First-principles data

## Al_Si defect near the polar-face SiO$_{2}$/4H-SiC interface, SiC side of interface 2 between C-face 4H-SiC(000-1) and SiO$_{2}$, depth 1.4 Å, site with bonds to 4 C
HSE06 results
remark: one site in one model; shallow levels aren't counted
trap charge state in equilibrium with E$_{F}$ at E$_{v}$ of 4H-SiC: 0.00 e
stable charge state at the CBM of 4H-SiC: -1 e